Compound  Space group  Theory  Elastic Debye temperature [K]
In2Ga3As2Sb3  Imm2, orthorhombic  PET-MAD-S 1.6 (machine-learned potential)  241.8